DFT results

At the HSE level, orthorhombic La4LiNiO8 [Cmmm] shows a theoretical energy gap of 3.64 eV.